[GGA-PBEsol] L12 Fe3Ga (space group Pm-3m), -1% biaxial strain in the (001) plane: average DOS within approximately ±0.2 eV of the Fermi level = 0.564 states/eV per atom, mean Fermi speed = 2.630 10⁵ m/s, electron spin polarization in an energy window around E_F = -1.02 %, max. atomic spin moment m_s = 2.342 μ_B, elastic strain energy = 1.032 meV/atom, avg. in-plane stress (+ = tension) = -1.417 GPa [experimental value: unstrained Fe3Ga (Fm-3m): ordered moment = 1.5 μB (for Fe, 298 K, site A)]